First-principles data

| Compound | Case | Theory | Remark | Log10 of the rate of crossing the barrier in s⁻¹ (from the gas at 1 Torr, per free site, 300 °C) | Log10 of the rate of crossing the barrier in s⁻¹ (from the gas at 1 Torr, per free site, 400 °C) | Log10 of the rate constant of crossing the barrier in s⁻¹ (from the adsorbed state, 100 °C) | Log10 of the rate constant of crossing the barrier in s⁻¹ (from the adsorbed state, 200 °C) | Log10 of the rate constant of crossing the barrier in s⁻¹ (from the adsorbed state, 300 °C) | Log10 of the rate constant of crossing the barrier in s⁻¹ (from the adsorbed state, 400 °C) |
|---|---|---|---|---|---|---|---|---|---|
| α-cristobalite SiO2(101) surface with 4.9 single silanol groups/nm² | reaction O-Sn(OMe)3* + NH3 → O-Sn(NH2)(OMe)2* + MeOH (co-reactant's ligand exchange; following O-H* + Sn(OMe)4 → O-Sn(OMe)3* + MeOH; the grafted Sn is bonded to one O and one OH of the surface), 1.63 nm² supercell | transition-state theory on HSE06-D3(BJ)//r2SCAN+rVV10 with a CCSD(T) cluster correction | r2SCAN+rVV10 missed its lab check on barriers; the products lie above the transition state | 4.7 | 4.2 | 4.5 | 6.3 | 7.5 | 8.3 |